Calculations on the reaction Mo((CH3)3CN)2(N(CH3)2)2* → Mo((CH3)3CN)2(N(CH3)2)* + N(CH3)2* on Si-terminated tetragonal MoSi2(112) precovered with 3.6 I per nm² (1.65 nm² cell) with rev-vdW-DF2 (remark: this method missed its lab check on clean surfaces' barriers; the clean surface was searched harder than the layer; no saddle was found on the path; it binds differently on the clean surface) yield a gas-referenced peak energy of the proposed pathway relative to that on the bare surface of 1.10 eV.